DFT results

A Si atom (bonded to 2 N and 2 C) of intact adsorbed SiMe2(NMe2)2 on bare (111)-oriented copper surface (adsorbate coverage of 1.14 per nm²) was studied in RPBE ΔSCF on r2SCAN+rVV10 geometries (remark: not checked against measurements; the hole is probably overscreened in this small cell), where its core-level Si 2p3/2 binding-energy shift (relative to Si bonded to 2 N and 2 C in gaseous SiMe2(NMe2)2, after adding the adsorbate-free surface's work function) equals 0.54 eV.

Within r2SCAN ΔSCF on r2SCAN+rVV10 geometries, a Si atom (in Cl5Si2; bonded to 2 Cl and Si, and to 3 O of the surface) of reacted Si2Cl6 (split into Cl5Si2 (on Al and O) and Cl (on Al)) on bare (0001) surface of α-Al<sub>2</sub>O<sub>3</sub> (adsorbate coverage of 0.73 per nm²) (remark: not checked against measurements; other products may be lower) is found to have a Si 2p3/2 binding energy shift relative to Si bonded to 3 Cl and Si in gas-phase Si<sub>2</sub>Cl<sub>6</sub> of -1.32 eV, an initial-state contribution to the Si 2p3/2 core-level shift relative to Si bonded to 3 Cl and Si in gas-phase Si<sub>2</sub>Cl<sub>6</sub> of -0.19 eV and a relaxation contribution to the Si 2p3/2 chemical shift, referenced to silicon bonded to 3 Cl and one Si in the free Si<sub>2</sub>Cl<sub>6</sub> molecule of -1.13 eV.

Within HSE06 ΔSCF on r2SCAN+rVV10 geometries, a Si atom (in C4H11O3Si; bonded to 3 O, and to O of the surface) of the adsorbed product of the step O-Si(OEt)3* + H2O → O-Si(OH)(OEt)2* + EtOH (earlier: Si(OEt)4 binds at O-H and loses OEt as EtOH) on hydroxylated α-cristobalite SiO<sub>2</sub>(101) (single silanols, 4.9 OH/nm²) (adsorbate coverage of 0.61 per nm²) (remark: not checked against measurements; the product may have lower forms) is found to have a core-level Si 2p3/2 binding-energy shift (relative to Si bonded to 4 O in gaseous Si(OEt)4) of 0.94 eV.

A Si atom (in ClHSi; bonded to H and Cl, and to 2 N of the surface) of the adsorbed product of the step N-H* + N-SiHCl2* → (N)2SiHCl* + HCl (earlier: SiHCl3 binds at N-H and loses Cl as HCl) on β-Si<sub>3</sub>N<sub>4</sub> (0001) with surface densities of 6.0 nm⁻² for NH<sub>2</sub> and 6.0 nm⁻² for NH (adsorbate coverage of 0.67 per nm²) was studied in HSE06 ΔSCF on r2SCAN+rVV10 geometries (remark: not checked against measurements; the product may have lower forms), where its Si 2p3/2 core-level shift relative to Si bonded to H and 3 Cl in gas-phase SiHCl<sub>3</sub> equals -4.10 eV.

Within PBEsol ΔSCF on r2SCAN+rVV10 geometries, a Si atom (bonded to 4 Cl, and to O of the surface) of intact adsorbed SiCl4 on hydroxyl-covered MgO(111) bearing 13.1 bridge-bonded OH per nm² (adsorbate coverage of 1.09 per nm²) (remark: not checked against measurements; a bond of the surface opens) is found to have a XPS chemical shift of Si 2p3/2 vs. Si bonded to 4 Cl in SiCl<sub>4</sub>(g) of -3.87 eV.

A Si atom (bonded to 4 Cl, and to O of the surface) of intact adsorbed SiCl4 on hydroxyl-covered monoclinic HfO<sub>2</sub>(-111) with OH densities of 2.3 nm⁻² (terminal) and 2.3 nm⁻² (bridging) (adsorbate coverage of 0.76 per nm²) was studied in PBEsol ΔSCF on r2SCAN+rVV10 geometries (remark: not checked against measurements; at best metastable, as a reacted form is lower), where its XPS chemical shift of Si 2p3/2 vs. Si bonded to 4 Cl in SiCl<sub>4</sub>(g) equals -1.40 eV.

Within RPBE ΔSCF on r2SCAN+rVV10 geometries, a Si atom (in C4H13NSi2; bonded to N and C, and to 3 Rh of the surface) of reacted SiMe3(NHSiMe3) (split into C4H13NSi2 (on Rh) and 2 × CH3 (on Rh)) on bare (111)-oriented rhodium surface (adsorbate coverage of 1.01 per nm²) (remark: not checked against measurements; other products may be lower) is found to have a core-level Si 2p3/2 binding-energy shift (relative to Si bonded to N and 3 C in gaseous SiMe3(NHSiMe3), after adding the adsorbate-free surface's work function) of -0.79 eV.

Within PBEsol ΔSCF on r2SCAN+rVV10 geometries, a Si atom (in Cl2Si; bonded to 2 Cl, and to 2 Ru of the surface) of reacted SiHCl3 (split into Cl2Si (on Ru), H (on Ru) and Cl (on Al and Ru)) on bare RuAl (110) substrate (adsorbate coverage of 1.00 per nm²) (remark: not checked against measurements; other products may be lower) is found to have a Si 2p3/2 binding energy shift vs. gaseous SiHCl<sub>3</sub> (reference Si bonded to H and 3 Cl) after adding the work function of the surface without the adsorbate of -4.25 eV.

A Si atom (in C2H6Si; bonded to 2 C, and to 2 Al of the surface) of the adsorbed product of the step SiMe3* → SiMe2* + Me* (earlier: SiMe3(NMe2) dissociates at its bond to NMe2) on bare (111)-oriented aluminum surface (adsorbate coverage of 0.91 per nm²) was studied in RPBE ΔSCF on r2SCAN+rVV10 geometries (remark: not checked against measurements; the product may have lower forms), where its core-level Si 2p3/2 binding-energy shift (relative to Si bonded to N and 3 C in gaseous SiMe3(NMe2), after adding the adsorbate-free surface's work function) equals -2.64 eV.

Within r2SCAN ΔSCF on r2SCAN+rVV10 geometries, a Si atom (bonded to H and 3 C) of intact adsorbed SiHMe3 on bare Ru(0001) (coverage 0.99 per nm²) (remark: not checked against measurements; at best metastable, as a reacted form is lower) is found to have a core-level Si 2p3/2 binding-energy shift (relative to Si bonded to H and 3 C in gaseous SiHMe3, after adding the adsorbate-free surface's work function) of -0.77 eV, an initial-state part of the Si 2p3/2 shift (relative to Si bonded to H and 3 C in gaseous SiHMe3, after adding the adsorbate-free surface's work function) of 0.98 eV and a final-state (screening) part of the Si 2p3/2 shift (relative to Si bonded to H and 3 C in gaseous SiHMe3, after adding the adsorbate-free surface's work function) of -1.75 eV.

A Si atom (in I2Si; bonded to 2 I, and to 2 Si of the surface) of reacted SiI4 (split into I2Si (on Ni and Si) and 2 × I (on Ni and Si)) on clean NiSi(010) slab (Miller indices referred to the Pnma cell with b shortest) (adsorbate coverage of 0.89 per nm²) was studied in r2SCAN ΔSCF on r2SCAN+rVV10 geometries (remark: not checked against measurements; the thin slab distorts; the surface is metastable, as it has a lower form; other products may be lower), where its ΔBE(Si 2p3/2) vs. Si bonded to 4 I in gas-phase SiI<sub>4</sub>, after adding the work function Φ of the adsorbate-free surface equals -3.92 eV, its Si 2p3/2 BE shift due to initial-state effects, relative to Si with bonds to 4 I in SiI<sub>4</sub> vapor, with the adsorbate-free surface's WF added equals -1.52 eV and its core-hole relaxation component of the silicon 2p3/2 binding energy shift relative to Si bonded to 4 I in an isolated SiI<sub>4</sub> molecule, vacuum-aligned by adding the work function of the adsorbate-free slab equals -2.40 eV.

A Si atom (bonded to O and 3 C) of intact adsorbed SiMe3(OEt) on bare TiN (100) substrate (adsorbate coverage of 0.86 per nm²) was studied in RPBE ΔSCF on r2SCAN+rVV10 geometries (remark: not checked against measurements; the hole is probably overscreened in this small cell), where its core-level Si 2p3/2 binding-energy shift (relative to Si bonded to O and 3 C in gaseous SiMe3(OEt), after adding the adsorbate-free surface's work function) equals -0.81 eV.

A Si atom (in Cl2Si; bonded to 2 Cl, and to 3 Co of the surface) of reacted SiHCl3 (split into Cl2Si (on Co), H (on Co) and Cl (on Co)) on bare (0001)-oriented cobalt surface (adsorbate coverage of 1.19 per nm²) was studied in r2SCAN ΔSCF on r2SCAN+rVV10 geometries (remark: not checked against measurements; other products may be lower), where its Si 2p3/2 binding energy shift vs. gaseous SiHCl<sub>3</sub> (reference Si bonded to H and 3 Cl) after adding the work function of the surface without the adsorbate equals -4.17 eV, its initial-state part of the Si 2p3/2 shift (relative to Si bonded to H and 3 Cl in gaseous SiHCl3, after adding the adsorbate-free surface's work function) equals -0.61 eV and its final-state (screening) part of the Si 2p3/2 shift (relative to Si bonded to H and 3 Cl in gaseous SiHCl3, after adding the adsorbate-free surface's work function) equals -3.56 eV.

Within r2SCAN ΔSCF on r2SCAN+rVV10 geometries, a Si atom (in ClSi; bonded to Cl, and to O and 2 Ir of the surface) of reacted SiH3Cl (split into ClSi (on Ir and O), 2 × H (on Ir) and OH (with O from the slab, with no bond to the surface)) on 0.25 ML O(fcc)/Ir(111)-(2×2) (adsorbate coverage of 0.98 per nm²) (remark: not checked against measurements; other products may be lower) is found to have a Si 2p3/2 core-electron binding energy shift (ΔCEBE) relative to Si attached to 3 H and Cl in an isolated SiH<sub>3</sub>Cl molecule, once the adsorbate-free surface's work function is added of -1.37 eV, an initial-state part of the Si 2p3/2 shift (relative to Si bonded to 3 H and Cl in gaseous SiH3Cl, after adding the adsorbate-free surface's work function) of 1.69 eV and a final-state (screening) part of the Si 2p3/2 shift (relative to Si bonded to 3 H and Cl in gaseous SiH3Cl, after adding the adsorbate-free surface's work function) of -3.06 eV.

A Si atom (in Cl3Si; bonded to 3 Cl, and to O of the surface) of reacted SiCl4 (split into Cl3Si (on O and Zr) and Cl (on Zr)) on pristine (-111) facet of m-ZrO<sub>2</sub> (adsorbate coverage of 0.75 per nm²) was studied in HSE06 ΔSCF on r2SCAN+rVV10 geometries (remark: not checked against measurements; other products may be lower), where its XPS chemical shift of Si 2p3/2 vs. Si bonded to 4 Cl in SiCl<sub>4</sub>(g) equals -1.37 eV.

A Si atom (in SiH3; bonded to 3 H, and to O of the surface) of reacted SiH4 (split into SiH3 (on O) and H (on Ga)) on clean a-InGaZnO<sub>4</sub> slab (adsorbate coverage of 0.86 per nm²) was studied in r2SCAN ΔSCF on r2SCAN+rVV10 geometries (remark: not checked against measurements; one small patch, and a learned potential made the glass; other products may be lower), where its XPS chemical shift of Si 2p3/2 vs. Si bonded to 4 H in SiH<sub>4</sub>(g) equals -0.78 eV, its initial-state contribution to the Si 2p3/2 core-level shift relative to Si bonded to 4 H in gas-phase SiH<sub>4</sub> equals 0.54 eV and its electronic relaxation part of the silicon 2p3/2 XPS shift, referenced to Si attached to 4 H in SiH<sub>4</sub> vapour equals -1.32 eV.

Within HSE06 ΔSCF on r2SCAN+rVV10 geometries, a Si atom (in H8NSi3; bonded to 3 H and N; Si-N 1.70 Å) of reacted trisilylamine (split into H8NSi3 (on Si) and H (on Si)) on Si(100)-p(2×2) (clean, buckled dimers) (adsorbate coverage of 0.85 per nm²) (remark: not checked against measurements; other products may be lower) is found to have a Si 2p3/2 photoelectron binding-energy shift ΔE<sub>b</sub>, taking Si bonded to 3 H and N in gaseous SiH<sub>3</sub>(NSi<sub>2</sub>H<sub>6</sub>) as zero of -0.46 eV.

A Si atom (in C6H18N3Si; bonded to 3 N, and to Ni of the surface) of reacted SiH(NMe2)3 (split into C6H18N3Si (on Al and Ni) and H (on Ni)) on bare NiAl (110) substrate (adsorbate coverage of 1.08 per nm²) was studied in r2SCAN ΔSCF on r2SCAN+rVV10 geometries (remark: not checked against measurements; other products may be lower), where its core-level Si 2p3/2 binding-energy shift (relative to Si bonded to H and 3 N in gaseous SiH(NMe2)3, after adding the adsorbate-free surface's work function) equals -0.32 eV, its initial-state part of the Si 2p3/2 shift (relative to Si bonded to H and 3 N in gaseous SiH(NMe2)3, after adding the adsorbate-free surface's work function) equals 2.33 eV and its final-state (screening) part of the Si 2p3/2 shift (relative to Si bonded to H and 3 N in gaseous SiH(NMe2)3, after adding the adsorbate-free surface's work function) equals -2.65 eV.

Within r2SCAN ΔSCF on r2SCAN+rVV10 geometries, a Si atom (in SiH2; bonded to 2 H, and to 4 Mo of the surface) of the adsorbed product of the step SiH2Cl* → SiH2* + Cl* (earlier: SiH2Cl2 dissociates at its bond to Cl) on bare (110)-oriented molybdenum surface (adsorbate coverage of 0.89 per nm²) (remark: not checked against measurements; the product may have lower forms) is found to have a Si 2p3/2 core-electron binding energy shift (ΔCEBE) from Si attached to 2 H and 2 Cl in an isolated SiH<sub>2</sub>Cl<sub>2</sub> molecule after adding the work function of the surface without adsorbate of -5.11 eV, an initial-state ΔBE of Si 2p3/2 (reference: Si bonded to 2 H and 2 Cl in SiH<sub>2</sub>Cl<sub>2</sub> vapor, work function of the adsorbate-free surface added) of -1.46 eV and a final-state (screening) part of the Si 2p3/2 shift (relative to Si bonded to 2 H and 2 Cl in gaseous SiH2Cl2, after adding the adsorbate-free surface's work function) of -3.65 eV.

Within r2SCAN ΔSCF on r2SCAN+rVV10 geometries, a Si atom (in Cl2HSi; bonded to H and 2 Cl, and to Ta of the surface) of reacted SiHCl3 (split into Cl2HSi (on Ta) and Cl (on Ta)) on clean (100) facet of the cubic polymorph of TaN (distorted structure) (adsorbate coverage of 0.65 per nm²) (remark: not checked against measurements; the thin slab distorts; the surface is metastable, as it has a lower form; the slab is probably too thin, so it may be 0.4 eV off; other products may be lower) is found to have a Si 2p3/2 binding energy shift vs. gaseous SiHCl<sub>3</sub> (reference Si bonded to H and 3 Cl) after adding the work function of the surface without the adsorbate of -4.81 eV, an initial-state part of the Si 2p3/2 shift (relative to Si bonded to H and 3 Cl in gaseous SiHCl3, after adding the adsorbate-free surface's work function) of -1.79 eV and a final-state (screening) part of the Si 2p3/2 shift (relative to Si bonded to H and 3 Cl in gaseous SiHCl3, after adding the adsorbate-free surface's work function) of -3.02 eV.

Within r2SCAN ΔSCF on r2SCAN+rVV10 geometries, a Si atom (in Cl2Si; bonded to 2 Cl, and to Co of the surface) of reacted SiCl4 (split into Cl2Si (on Co) and 2 × Cl (on Co and Si)) on adsorbate-free CoSi<sub>2</sub>(111) cut to expose an intact Si-Co-Si sandwich layer (adsorbate coverage of 0.91 per nm²) (remark: not checked against measurements; other products may be lower) is found to have a ΔBE(Si 2p3/2) vs. Si bonded to 4 Cl in gas-phase SiCl<sub>4</sub>, after adding the work function Φ of the adsorbate-free surface of -3.76 eV, a Si 2p3/2 BE shift due to initial-state effects, relative to Si with bonds to 4 Cl in SiCl<sub>4</sub> vapor, with the adsorbate-free surface's WF added of -0.54 eV and a core-hole relaxation component of the silicon 2p3/2 binding energy shift relative to Si bonded to 4 Cl in an isolated SiCl<sub>4</sub> molecule, vacuum-aligned by adding the work function of the adsorbate-free slab of -3.22 eV.

A Si atom (in C3H9Si; bonded to 3 C, and to N of the surface) of reacted SiMe3Cl (split into C3H9Si (on Al and N) and Cl (on Al)) on bare AlN (10-10) substrate (adsorbate coverage of 1.08 per nm²) was studied in PBEsol ΔSCF on r2SCAN+rVV10 geometries (remark: not checked against measurements; other products may be lower), where its Si 2p3/2 CLS (ref.: Si bonded to 3 C and 1 Cl in gas-phase TMSCl) equals -1.08 eV.

A Si atom (bonded to 3 H and N, and to 2 W of the surface) of intact adsorbed trisilylamine on bare (110)-oriented tungsten surface (adsorbate coverage of 0.88 per nm²) was studied in r2SCAN ΔSCF on r2SCAN+rVV10 geometries (remark: not checked against measurements; partly dissociated, with a bond stretched by over 18%; at best metastable, as a reacted form is lower), where its Si 2p3/2 core-electron binding energy shift (ΔCEBE) relative to Si attached to 3 H and N in an isolated SiH<sub>3</sub>(NSi<sub>2</sub>H<sub>6</sub>) molecule, once the adsorbate-free surface's work function is added equals -1.73 eV, its initial-state part of the Si 2p3/2 shift (relative to Si bonded to 3 H and N in gaseous SiH3(NSi2H6), after adding the adsorbate-free surface's work function) equals 1.29 eV and its final-state (screening) part of the Si 2p3/2 shift (relative to Si bonded to 3 H and N in gaseous SiH3(NSi2H6), after adding the adsorbate-free surface's work function) equals -3.02 eV.